{"formula": "YAl3N4", "sg": "Cm", "case": "Y-site Pt, alloy with ordered site occupancies", "xc": "DD-RSH-CAM", "remark": "spin-orbit coupling matters here, and is left out; less sure for a partly filled d or f shell; a charge may not be stable", "(2-/3-) defect level above the top of the valence band [eV]": 4.10, "(2-/3-) defect level below the bottom of the conduction band [eV]": 0.16}
{"formula": "surface reaction Hacac(ads) → acac(ads) + H(ads) on Ir(100)", "case": "Hacac: acetylacetone (enol), acac: acetylacetonate", "xc": "harmonic transition-state theory on r2SCAN+rVV10//rev-vdW-DF2", "remark": "the same calculation in rev-vdW-DF2 missed its lab check on barriers", "log₁₀ of the forward rate constant k_f (s⁻¹) at 200 °C": 5.3, "log₁₀ of the forward rate constant k_f (s⁻¹) at 300 °C": 6.7, "log₁₀ of the forward rate constant k_f (s⁻¹) at 400 °C": 7.8, "log10 of the site-normalized backward rate constant in s⁻¹ at unit coverages, 300 °C": 3.6, "log10 γ at 300 °C, γ = reaction probability per gas-surface collision": 0.0}